First-principles data

Calculations on Ag31CuS16 [Amm2] with HSEsol yield an enthalpy of formation of -0.12 eV atom⁻¹. Calculations on IrBi2 [P21/c] with r2SCAN yield an enthalpy of formation of -0.06 eV atom⁻¹. Calculations on CdIn39Bi39O [Pm] with r2SCAN+rVV10 yield a total magnetic moment per atom of 0.00 μ_B/atom. Calculations on Sc3V7C8 [R-3m] with r2SCAN yield an enthalpy of formation of -0.54 eV atom⁻¹.